{"compound": "TbPt2Sn", "space_group": "P63/mmc", "method": "r²SCAN", "twice the first moment of the Eliashberg function α²F(ω) in r2SCAN [meV²]": 54, "ω_log (r2SCAN) [meV]": 11.1}
{"compound": "Bi3Al5O12 (110) surface", "space_group": "Ia-3d, #230", "method": "r²SCAN", "E_surf [J/m^2]": 1.4}
{"compound": "Hg2GeSe4", "space_group": "I-4, #82", "system": "gap: own, wavelength: 589, thickness: 500", "method": "r2SCAN with independent particles and r2SCANh's gap, at long wavelengths", "index of refraction n(λ → ∞) at the independent-particle level": 2.927, "independent-particle birefringence Δn in the long-wavelength limit": 0.076}
{"compound": "AgAlCl4", "space_group": "I-4, #82", "method": "r²SCAN", "calculated density [g/cm3]": 2.69, "energy relative to competing phases [meV per atom]": 6, "cohesive energy [eV atom⁻¹]": 3.36}
{"compound": "ThMo2Si2C (100) surface", "space_group": "P4/mmm, #123", "method": "r²SCAN", "E_surf [J/m^2]": 2.1}
{"compound": "Bi3NbO7", "space_group": "P-1, #2", "method": "r2SCAN+rVV10", "V/N [Å³/atom]": 16}
{"compound": "LiNiSn2", "space_group": "Fm-3m, #225", "method": "r²SCAN", "calculated density [g/cm3]": 7.24, "energy relative to competing phases [meV per atom]": 186, "cohesive energy [eV atom⁻¹]": 3.24, "electronic density of states at the Fermi level N(EF) [per eV per atom]": 0.44}
{"compound": "Sr2NdBiO6", "space_group": "P21/c, #14", "method": "HSE06", "remark": "4f moments left out", "magnetic moment [Bohr magnetons per atom]": 0.0}
{"compound": "MgHf4N5", "space_group": "I4/m, #87", "method": "r²SCAN", "magnetic moment [Bohr magnetons per atom]": 0.0}
{"compound": "Sr3CaTi4O12", "space_group": "C2", "method": "MPB, on r2SCAN with the gap of HSE06", "shortest wavelength with anomalous dispersion in a waveguide [nm]": 686}
{"compound": "TiWN2", "space_group": "P4/mmm, #123", "method": "r²SCAN", "formation enthalpy [eV atom⁻¹]": -0.9}
{"compound": "GdGaCl", "space_group": "R-3m", "method": "r2SCAN+rVV10", "V/N [Å³/atom]": 24}
{"compound": "Zn2TiON2", "space_group": "P63mc, #186", "method": "r²SCAN", "shear elastic modulus [GPa]": 55, "elastic modulus [GPa]": 149}
{"compound": "Ti2V(PO4)3", "space_group": "R3c", "system": "temperature: 300", "method": "Boltzmann equation in the hybrid HSE06", "mean relative phonon linewidth at room temperature (BTE, HSE06) [%]": 1.60, "ratio of coherences' conductivity κC to total lattice thermal conductivity at room temperature (Boltzmann equation, HSE06) [%]": 11.42}
{"compound": "Ag3CuIn4Te8", "space_group": "P-4, #81", "method": "r2SCAN+rVV10", "K0 [GPa]": 46}
{"compound": "SrCdTl", "space_group": "C2/m, #12", "method": "r²SCAN", "V/N [Å³/atom]": 30}